First-principles data

Formula, Space group, System, Theory, Remark, Result
clean TiN(100), -, "Hf atom (bonded to 4 O, and to N of the surface) of intact adsorbed Hf(OMe)4, areal coverage of 0.86 per square nanometer", r²SCAN on r²SCAN+rVV10 geometries, -, "ground-state partial charge on Hf from Bader analysis 2.37 e; net Bader charge of the core-ionized hafnium atom, core-hole charge included 2.20 e; gain in QTAIM electron population of the adsorbate due to the core hole (exaggerates the charge transfer) 1.03"
diamond cubic silicon, Fd3̄m, "interstitial Zn (Znᵢ), charge +1, spin 1/2, about Td symmetry, nucleus: Si with 4 Si at 2.35 to 2.36 Å, 9.73 Å from the atom with the most spin, mean of 12 alike", HSE06, probably depends on the cell's size; the isotropic part lacks core polarization, isotropic hyperfine constant a(²⁹Si) -2.81 MHz; silicon-29 dipolar hyperfine coupling constant (A∥ − A_iso)/2 -0.28 MHz